We ran r²SCAN+U on NH4MnF3 [Pnma] and found that its electron DOS mass mde is 0.51 mₑ, its effective density of states at the conduction band edge at room temperature is 9.2e+18 per cm³, its gap to the next-higher conduction band in the same spin channel is 1.44 eV, its hole mass is 8.7 mₑ, its hole DOS mass mdh is 18 mₑ and its Nv at room temperature is 2e+21 per cm³.
We ran r²SCAN on potassium hexafluororhodate(IV) [P-3m1, no. 164] and found that its electron DOS mass mde is 9.5 mₑ, its effective density of states at the conduction band edge at room temperature is 7.4e+20 per cm³, its gap to the next-higher conduction band in the same spin channel is 2.22 eV, its hole mass is 12 mₑ, its hole DOS mass mdh is 16 mₑ and its Nv at room temperature is 1.6e+21 per cm³.
When double perovskite Ca₂InTaO₆ is calculated with r²SCAN, the electron DOS mass mde is 0.86 mₑ, the effective density of states at the conduction band edge at room temperature is 2e+19 per cm³, the E_CB2 − E_CB1 is 0.00 eV, the hole mass is 4.9 mₑ, the hole DOS mass mdh is 13 mₑ and the Nv at room temperature is 1.2e+21 per cm³.
When MgV₄O₁₀ [Amm2, no. 38] is calculated with r²SCAN+U, the electron DOS mass mde is 9.3 mₑ, the effective density of states at the conduction band edge at room temperature is 7.1e+20 per cm³, the gap to the next-higher conduction band in the same spin channel is 0.40 eV, the hole mass is 12 mₑ, the hole DOS mass mdh is 12 mₑ and the Nv at room temperature is 9.9e+20 per cm³.
When Bi4Ru2O11 [P-1] is calculated with r²SCAN, the electron DOS mass mde is 1.4 mₑ, the effective density of states at the conduction band edge at room temperature is 4.2e+19 per cm³, the gap to the next-higher conduction band in the same spin channel is 0.18 eV, the hole mass is 3.3 mₑ, the hole DOS mass mdh is 4.6 mₑ and the Nv at room temperature is 2.5e+20 per cm³.
When C₃₀H₃₂N₂ [P-1, no. 2] is calculated with r²SCAN+rVV10, the electron DOS mass mde is 4.8 mₑ, the effective density of states at the conduction band edge at room temperature is 2.6e+20 per cm³, the E_CB2 − E_CB1 is 0.01 eV, the hole mass is 9.7 mₑ, the hole DOS mass mdh is 6.6 mₑ and the Nv at room temperature is 4.3e+20 per cm³.
We ran r²SCAN+rVV10 on RbNaCaCl4 [Imma] and found that its electron DOS mass mde is 0.50 mₑ, its effective density of states at the conduction band edge at room temperature is 8.8e+18 per cm³, its E_CB2 − E_CB1 is 0.81 eV, its hole mass is 4.5 mₑ, its hole DOS mass mdh is 4.8 mₑ and its Nv at room temperature is 2.7e+20 per cm³.
When C₁₆H₁₅AgN₄O₃S [P-1, no. 2] is calculated with r²SCAN+rVV10, the electron DOS mass mde is 2.8 mₑ, the effective density of states at the conduction band edge at room temperature is 1.2e+20 per cm³, the E_CB2 − E_CB1 is 0.24 eV, the hole mass is 9.3 mₑ, the hole DOS mass mdh is 6.7 mₑ and the Nv at room temperature is 4.4e+20 per cm³.
We ran r²SCAN+U on Li3CoCr3O8 [R-3m] and found that its electron DOS mass mde is 2.1 mₑ, its effective density of states at the conduction band edge at room temperature is 7.6e+19 per cm³, its gap to the next-higher conduction band in the same spin channel is 0.16 eV, its hole mass is 3.8 mₑ, its hole DOS mass mdh is 4.6 mₑ and its Nv at room temperature is 2.5e+20 per cm³.
When PbS [P21/m] is calculated with r²SCAN+rVV10, the electron DOS mass mde is 0.31 mₑ, the effective density of states at the conduction band edge at room temperature is 4.3e+18 per cm³, the E_CB2 − E_CB1 is 0.72 eV, the hole mass is 0.35 mₑ, the hole DOS mass mdh is 0.67 mₑ and the Nv at room temperature is 1.4e+19 per cm³. When PbS (halite, Fm-3m) is measured, the hole mass is 0.1 m_e (density-of-states).
When Tl3La2AcTe6 [C2/m] is calculated with r²SCAN+rVV10, the electron DOS mass mde is 1.8 mₑ, the effective density of states at the conduction band edge at room temperature is 6.2e+19 per cm³, the E_CB2 − E_CB1 is 0.11 eV, the hole mass is 0.30 mₑ, the hole DOS mass mdh is 0.29 mₑ and the Nv at room temperature is 3.9e+18 per cm³.
We ran r²SCAN+U on FeRuO₄ [I4₁md, no. 109] and found that its electron DOS mass mde is 8.3 mₑ, its effective density of states at the conduction band edge at room temperature is 6e+20 per cm³, its gap to the next-higher conduction band in the same spin channel is 0.24 eV, its hole mass is 1.6 mₑ, its hole DOS mass mdh is 1.6 mₑ and its Nv at room temperature is 5.1e+19 per cm³.
When Rb3VCl6 [C2/c] is calculated with r²SCAN+U+rVV10, the electron DOS mass mde is 6.3 mₑ, the effective density of states at the conduction band edge at room temperature is 4e+20 per cm³, the gap to the next-higher conduction band in the same spin channel is 0.00 eV, the separation between the spin-up and spin-down conduction band minima is 1.22 eV, the hole mass is 26 mₑ and the hole DOS mass mdh is 8.3 mₑ.
When BaFe(BO₃)₂ [P-1, no. 2] is calculated with r²SCAN+U, the electron DOS mass mde is 5.3 mₑ, the effective density of states at the conduction band edge at room temperature is 3.1e+20 per cm³, the gap to the next-higher conduction band in the same spin channel is 1.83 eV, the hole mass is 4.9 mₑ, the hole DOS mass mdh is 7.7 mₑ and the Nv at room temperature is 5.4e+20 per cm³.
When CsLiCeCl₆ [P-31c, no. 163] is calculated with r²SCAN+rVV10, the electron DOS mass mde is 39 mₑ, the effective density of states at the conduction band edge at room temperature is 6.1e+21 per cm³, the E_CB2 − E_CB1 is 0.00 eV, the hole mass is 16 mₑ, the hole DOS mass mdh is 13 mₑ and the Nv at room temperature is 1.2e+21 per cm³.
We ran r²SCAN+rVV10 on Sr₅OSe₄ [I4, no. 79] and found that its electron DOS mass mde is 1.2 mₑ, its effective density of states at the conduction band edge at room temperature is 3.2e+19 per cm³, its E_CB2 − E_CB1 is 0.43 eV, its hole mass is 0.94 mₑ, its hole DOS mass mdh is 1.8 mₑ and its Nv at room temperature is 6e+19 per cm³.
When C₁₅H₉F₅N₂O₂ [P-1, no. 2] is calculated with r²SCAN+rVV10, the electron DOS mass mde is 12 mₑ, the effective density of states at the conduction band edge at room temperature is 1.1e+21 per cm³, the E_CB2 − E_CB1 is 0.00 eV, the hole mass is 26 mₑ, the hole DOS mass mdh is 15 mₑ and the Nv at room temperature is 1.5e+21 per cm³.
We ran r²SCAN+U on TlCeCoF₆ [P-31c, no. 163] and found that its electron DOS mass mde is 25 mₑ, its effective density of states at the conduction band edge at room temperature is 3.2e+21 per cm³, its gap to the next-higher conduction band in the same spin channel is 0.00 eV, its separation between the spin-up and spin-down conduction band minima is 0.13 eV, its hole DOS mass mdh is 34 mₑ and its Nv at room temperature is 5.1e+21 per cm³.
We ran r²SCAN+rVV10 on Cs3Pb2PaS6 [C2/m] and found that its electron DOS mass mde is 12 mₑ, its effective density of states at the conduction band edge at room temperature is 1e+21 per cm³, its E_CB2 − E_CB1 is 0.10 eV, its hole mass is 0.99 mₑ, its hole DOS mass mdh is 2.2 mₑ and its Nv at room temperature is 8.4e+19 per cm³.
When ReP₂H₈Br₆ [Fm-3m, no. 225] is calculated with r²SCAN+rVV10, the electron DOS mass mde is 3.0 mₑ, the effective density of states at the conduction band edge at room temperature is 1.3e+20 per cm³, the gap to the next-higher conduction band in the same spin channel is 0.08 eV, the hole mass is 3.7 mₑ, the hole DOS mass mdh is 4.1 mₑ and the Nv at room temperature is 2.1e+20 per cm³.
When RbAu₃S₂ [P-3m1, no. 164] is calculated with r²SCAN+rVV10, the electron DOS mass mde is 0.90 mₑ, the effective density of states at the conduction band edge at room temperature is 2.1e+19 per cm³, the E_CB2 − E_CB1 is 0.93 eV, the hole mass is 0.50 mₑ, the hole DOS mass mdh is 0.97 mₑ and the Nv at room temperature is 2.4e+19 per cm³.
When RbLa(SO₄)₂ [P2/c, no. 13] is calculated with r²SCAN, the electron DOS mass mde is 49 mₑ, the effective density of states at the conduction band edge at room temperature is 8.5e+21 per cm³, the E_CB2 − E_CB1 is 0.00 eV, the hole mass is 19 mₑ, the hole DOS mass mdh is 17 mₑ and the Nv at room temperature is 1.8e+21 per cm³.
When Cs₃Bi₂P₃S₁₂ [P2₁/c, no. 14] is calculated with r²SCAN+rVV10, the electron DOS mass mde is 3.8 mₑ, the effective density of states at the conduction band edge at room temperature is 1.9e+20 per cm³, the E_CB2 − E_CB1 is 0.00 eV, the hole mass is 2.8 mₑ, the hole DOS mass mdh is 5.4 mₑ and the Nv at room temperature is 3.1e+20 per cm³.
We ran r²SCAN on RbEuIrH6 [F-43m] and found that its electron DOS mass mde is 1.0 mₑ, its effective density of states at the conduction band edge at room temperature is 2.7e+19 per cm³, its gap to the next-higher conduction band in the same spin channel is 1.39 eV, its separation between the spin-up and spin-down conduction band minima is 0.17 eV, its separation of the two highest valence bands in the VBM spin channel is 0.00 eV and its energy offset to the valence-band maximum of the other spin channel is 2.69 eV.